* Ta2Nb2CN (space group P3m1), (11-20) surface, 9.3 Å film: DFT-HSE06 (remark: doubtful: it includes the strain energy of another functional's geometry) γ_surf 3.30 J/m^2
* NiCaPN(100) surface (space group P4/nmm), 7.2 Å thick film: DFT-r2SCAN γ_surf 1.42 J/m^2
* RhLiNa₂H₆(110) surface (space group Fm-3m), 7.6 Å thick film: MACE-MPA-0 (machine-learned potential) γ_surf 0.53 J/m^2
* Hf4CoBi2 (space group I4/mcm), (101) surface, 11.5 Å film: DFT-r2SCAN γ_surf 1.57 J/m^2
* aluminum orthovanadate(110) surface (space group Cmcm), 9.1 Å thick film: DFT-r2SCAN γ_surf 1.53 J/m^2
* LaBaNO(100) surface (space group Pca2₁), 3.7 Å thick film: r2SCAN+D3(BJ) γ_surf 0.69 J/m^2
* AlHg₂AgS₄(100) surface (space group I-42m), 14.4 Å thick film: vdW-DF3-opt1 (remark: doubtful: it includes the strain energy of another functional's geometry) γ_surf 0.50 J/m^2
* MoRhCo2 (space group P3m1), (11-20) surface, 5.3 Å film: DFT-r2SCAN γ_surf 2.37 J/m^2
* PdBi₂(110) surface (space group Fm-3m), 14.3 Å thick film: DFT-PBEsol γ_surf 0.66 J/m^2
* ZnPd₂Ba₆(11-20) surface (space group P-31m), 15.7 Å thick film: DFT-PBEsol γ_surf 0.50 J/m^2
* rhombohedral Ni3Se2 (space group R32), (10-10) surface, 6.9 Å film: DFT-PBEsol γ_surf 1.02 J/m^2
* MoWGe₄(110) surface (space group P4/mmm), 7.0 Å thick film: r2SCAN+SOC (remark: doubtful: it includes the strain energy of another functional's geometry) γ_surf 1.78 J/m^2
* La₆GeTe₃S₂(010) surface (space group C2/m), 12.9 Å thick film: r2SCAN+D3(BJ)-ATM+SOC (remark: doubtful: it includes the strain energy of another functional's geometry) γ_surf 0.95 J/m^2
* Al₃Pt₂Ru₂Ti(110) surface (space group P4mm), 8.7 Å thick film: DFT-PBEsol γ_surf 1.93 J/m^2
* ZnMgO₂(100) surface (space group P-4m2), 14.6 Å thick film: DFT-HSE06 γ_surf 1.21 J/m^2
* La4GaSb (space group C2/c), (100) surface, 4.1 Å film: DFT-HSE06 (remark: doubtful: it includes the strain energy of another functional's geometry) γ_surf 1.00 J/m^2
* Sr2AlGeP (space group P21/m), (010) surface, 8.5 Å film: r2SCAN+SOC (remark: doubtful: it includes the strain energy of another functional's geometry) γ_surf 0.70 J/m^2
* Y2ScIn3Se6 (space group C2/m), (010) surface, 18.0 Å film: DFT-r2SCAN γ_surf 0.65 J/m^2
* AlCu₃(11-20) surface (space group P3m1), 6.6 Å thick film: DFT-HSE06 (remark: doubtful: it includes the strain energy of another functional's geometry) γ_surf 1.27 J/m^2
* Al₃ZnNb₂(10-10) surface (space group P6₃/mmc), 8.9 Å thick film: DFT-r2SCAN γ_surf 2.02 J/m^2
* Ta4W2Mo3 (space group P-3m1), (10-10) surface, 15.6 Å film: EAM (force field) γ_surf 2.59 J/m^2
* MgSc2N (space group P63/mmc), (11-20) surface, 6.4 Å film: DFT-r2SCAN γ_surf 1.38 J/m^2
* Co₃FeSc₂(10-10) surface (space group P6₃/mmc), 8.4 Å thick film: DFT-PBEsol γ_surf 2.20 J/m^2
* PdIr₂Si₂(100) surface (space group P4/mbm), 14.0 Å thick film: DFT-PBEsol γ_surf 2.33 J/m^2
* AlNi₆Ti₅(001) surface (space group Immm), 17.9 Å thick film: DFT-r2SCAN γ_surf 2.02 J/m^2
* YbAu2 (space group I4/mmm), (110) surface, 5.2 Å film: SG4 (remark: doubtful: it includes the strain energy of another functional's geometry) γ_surf 0.75 J/m^2
* Zr6Al2P (space group P-62m), (10-10) surface, 13.0 Å film: DFT-HSE06 (remark: doubtful: it includes the strain energy of another functional's geometry) γ_surf 2.08 J/m^2
* Au₂ScMg(110) surface (space group Fm-3m), 9.3 Å thick film: PET-OMat-S (machine-learned potential) γ_surf 1.01 J/m^2
* Pt₃Fe(100) surface (space group I4/mmm), 3.9 Å thick film: DFT (LDA) (remark: doubtful: it includes the strain energy of another functional's geometry) γ_surf 2.70 J/m^2
* Al₅Ni₄Rh(110) surface (space group P4/mmm), 8.2 Å thick film: DFT-PBEsol γ_surf 1.85 J/m^2
* RhAsP(001) surface (space group P2₁/c), 8.2 Å thick film: DFT-PBEsol γ_surf 1.34 J/m^2
* BaCa2Mg2Sn2 (space group R-3m), (10-11) surface, 13.0 Å film: DFT-PBEsol γ_surf 0.80 J/m^2